First-principles data

We ran SOGGA on monoclinic ordered LuTe0.5Se0.25S0.25 (No. 10) and found that its formation energy is -1.47 eV per atom.
When Ni4Mn3Fe (I4/mmm) is calculated with r2SCAN+rVV10 (remark: doubtful: it relaxed to a cell whose proportions differ from the given one's by over 8%), the formation energy is -0.22 eV per atom.